* Bi$_2$AuY (C2/m, no. 12), neutral gold-site vacancy (V$_{\mathrm{Au}}$), 32 atoms per supercell: HSE DOS within ~0.4 eV of E$_F$ 0.367 states/eV per atom